* TiMoSi2 (Pmn21), Zr substituting for Ti, 25% Zr: r2SCAN meta-GGA near-Fermi-level density of states (DOS, window half-width ≈ 0.4 eV) 0.501 states/eV per atom